Computed values

Calculations on aluminum-site ruthenium in Ga7AlAs8 (F-43m, no. 216) (ordered phase of the alloy) with G₀W₀@r²SCAN + r²SCAN relaxation energies (remark: spin-orbit coupling matters here, and is left out; less sure for a partly filled d or f shell; not converged with the cell's size; not checked against measurements) yield a charge-state transition level (+/0) referenced to the VBM of 0.85 eV and a charge-state transition level (0/-) referenced to the VBM of 1.39 eV.
Calculations on the band of the symmetric Rh-N stretch of NH bonded to N and two Rh (mixed with the skeletal bend at NH bonded to N and two Rh; skeletal bend at Rh bonded to N and 9 Rh; one mode per cell) at the reacting site after the step N2H4 → NHNH2* + H* (N2H4 dissociates at a bond to H) on bare Rh(111) (1.0 nm² cell) with PBEsol (remark: the product may have lower forms) yield a ⟨d⟩ of the stretching bonds of 2.051 Å.
Calculations on a Cl atom (in Cl3Ti; bonded to Ti; one of 3 alike) of the adsorbed product of the step O-H* + TiCl4 → O-TiCl3* + HCl on Ge(100)-(2×1), with one OH and one H on each dimer, and every OH on the same side of the row (coverage 0.78 per nm²) with r²SCAN+rVV10 (remark: the product may have lower forms) yield a Cl-Ti bond distance of 2.20 Å and a perpendicular height above the outermost heavy atom of the adsorbate-free substrate of 0.6 Å.
Calculations on interstitial H next to interstitial H in zinc-blende ZnSe (F-43m) (charge 0, atom: Zn with 4 Se at 2.44 to 2.46 Å, 4.6 Å from the defect) with r2SCAN yield a Zn Bader charge q (ground state) of 0.80 e and a Zn Bader charge variation ΔQ with respect to the perfect lattice of 0.00 e.
Calculations on OH⁻-mediated W–O bond scission in the WO3 model cluster WO2(OH)-OWO2OH in water (4 extra explicit H2O, [etchant] = 1 M, hydrolysis pathway) with LC-ωPBE-D3(BJ)/SMD//B3LYP-D4 (remark: this method missed its lab check; includes the metal's uptake of water; the metal may hold too few waters; forms with a further bridge, which can be much lower, were left out) yield a Gibbs free energy of activation for W–O bond cleavage at 25 °C relative to the separated reactants of -82.7 kJ mol⁻¹ and a ΔG(separated reactants → product complex) at 25 °C of -99.2 kJ mol⁻¹.
With PBEsol, we obtain for amorphous-phase Ni5Al3 (quenched from the melt, started from a ferromagnetic spin configuration) (remark: a learned potential made the glass) a mean magnitude of the local magnetic moments of 0.00 Bohr magnetons and a largest magnitude of a site magnetic moment of 0.00 Bohr magnetons.
With HSE06, we obtain for a complex of carbon-site chlorine and silicon-site titanium in 4H-silicon carbide (ground-state configuration in each charge state) (remark: not checked against measurements) a lowest of the three principal elastic dipole components, charge +3, Fermi level pinned to the VBM (positive = lattice dilation) of 1.1 eV, a middle principal elastic dipole moment at charge +3, Fermi level at VBM (sign convention: positive expands the crystal) of 30.5 eV and a maximum principal elastic dipole, charge +3, EF − E_VBM = 0 (positive for expansion) of 30.5 eV.
With PBEsol ΔSCF on r²SCAN+rVV10 geometries, we obtain for a C atom (in CO; bonded to O, and to 3 W of the surface) of reacted Mo(CO)6 (split into C5MoO5 (on O) and CO (on W)) on 0.5 ML O(3-fold hollow)/W(110)-(2×1) (θ = 0.88 nm⁻²) (remark: not checked against measurements; other products may be lower) a C 1s core-level shift (work function of the adsorbate-free surface added) with respect to C bound to O and Mo in gaseous molybdenum hexacarbonyl of -2.98 eV.